Computed values

When Mn3O2F2 (C2/m) is calculated with r2SCAN, the enthalpy of formation is -2.20 eV/atom. When Li3TiCl6 (P4/nmm) is calculated with r2SCAN, the enthalpy of formation is -1.95 eV/atom. When NbCoO4 (C2/m) is calculated with r2SCAN+U, the enthalpy of formation is -2.21 eV/atom. We ran HSE06 on MoRbCsO4 (Pnma) and found that its enthalpy of formation is -2.11 eV/atom. We ran r2SCAN+rVV10 on Ba3Gd2O5Br2 (I4/mmm) and found that its enthalpy of formation is -3.19 eV/atom. When fluorite-type BaF2 is calculated with HSE06, the enthalpy of formation is -4.04 eV/atom. In the lab, BaF2 (Fm-3m) shows a formation enthalpy of -1209 kJ/mol (298 K). When Ra2AcBiO6 (C2/m) is calculated with r2SCAN, the enthalpy of formation is -2.51 eV/atom. We ran r2SCAN on BiAsO3 (P21/m) and found that its enthalpy of formation is -1.30 eV/atom. When LiB (P6/mmm) is calculated with r2SCAN, the enthalpy of formation is -0.19 eV/atom. We ran r2SCAN on Cs2OsF6 (P-3m1) and found that its enthalpy of formation is -2.54 eV/atom. We ran r2SCAN on Mn2NaHO2 (Cc) and found that its enthalpy of formation is -1.37 eV/atom. We ran r2SCAN on W2Ta3B4C3 (P-6m2) and found that its enthalpy of formation is -0.47 eV/atom. When La4PI5 (Pmmn) is calculated with r2SCAN+rVV10, the enthalpy of formation is -1.71 eV/atom. We ran HSE06 on CaLiAs (Pnma) and found that its enthalpy of formation is -1.17 eV/atom. When Pd2Lu7Te2 (Imm2) is calculated with PBE, the enthalpy of formation is -0.80 eV/atom. We ran r2SCAN on La2O2Se (P-3m1) and found that its enthalpy of formation is -3.41 eV/atom.